| compound | system | functional | remark | W 4f7/2 core-electron binding energy (CEBE) from EF on a scale anchored to one measured line [eV] | ΔBE(W 4f7/2) vs. the substrate peak [eV] |
|---|---|---|---|---|---|
| clean W(110) | surface W atom (bonded to 10 W, and to Al of the adsorbate; level with the adsorbate-free surface's top heavy atom; one of 2 alike) beside reacted AlMe2(OiPr) (split into C4H10AlO (on W) and CH3 (on W)), adsorbate coverage of 0.88 per nm² | RPBE ΔSCF on r2SCAN+rVV10 geometries | its lab check passed, but had no case like this; other products may be lower | 30.99 | -0.40 |